reduced-density amorphous InGaZnO<sub>4</sub> (ρ = 5.24 g cm⁻³), Zn atom (with a share of the trapped electrons; neighbours O at 1.92, 1.93 and 2.37 Å; nearest metal Ga at 2.41 Å; 1.9 Å from the defect) at an O vacancy (charge 0; the missing O was bonded to 2 Ga and 1 Zn; nearest metals Ga at 1.7 Å, Ga at 1.8 Å, Zn at 1.9 Å, Zn at 2.9 Å and Zn at 3.6 Å)
functional: r2SCAN ΔSCF
remark: not checked against measurements; a learned potential made the glass
Zn 2p XPS binding energy shift vs. the mean over Zn atoms in the defect-free film: -0.18 eV